Computed values

| crystal | case | functional | remark | Ge 3d5/2 binding energy (referenced to the vacuum level of the adsorbate-free surface, calibrated to one measured line) [eV] | Ge 3d5/2 binding energy shift relative to the substrate peak [eV] |
|---|---|---|---|---|---|
| dimerized Ge(100) (2×1) fully covered by OH/H pairs, one per dimer, with the OH groups in line along one side of the row | surface Ge atom (bonded to O and 2 Ge, and to O of the adsorbate; 1.6 Å below the adsorbate-free surface's top heavy atom) beside reacted O2 (inserted into a surface Ge-Ge bond), areal coverage of 0.78 per square nanometer | PBEsol ΔSCF on r2SCAN+rVV10 geometries | a 3p hole stands in for the 3d one; other products may be lower | 34.74 | 0.87 |